Crystal  System  Functional  Remark  Result
bare Pnma-NiSi(010) (shortest cell edge along b)  surface Ni atom (bonded to 4 Si, and to Ga of the adsorbate; 0.1 Å above the adsorbate-free surface's top heavy atom) beside reacted GaEt3 (split into C2H5Ga (on Ni) and 2 × C2H5 (on Si)), coverage 0.89 per nm²  PBEsol ΔSCF on r²SCAN+rVV10 geometries  its lab check passed, but had no case like this; the thin slab distorts; the surface is metastable, as it has a lower form; its calibration, in a metal, may not carry over; other products may be lower  Ni 2p3/2 XPS peak position on a Fermi-referenced binding-energy scale calibrated with one measured line 853.25 eV
clean (110) surface of NiAl  surface Ni atom (bonded to 6 Al and 4 Ni, and to 2 C of the adsorbate; 0.1 Å above the adsorbate-free surface's top heavy atom) beside intact adsorbed C2H4, coverage 1.08 per nm²  PBEsol ΔSCF on r²SCAN+rVV10 geometries  its lab check passed, but had no case like this  Ni 2p3/2 XPS peak position on a Fermi-referenced binding-energy scale calibrated with one measured line 853.11 eV; Ni 2p3/2 chemical shift referenced to the substrate's own Ni 2p3/2 line 0.24 eV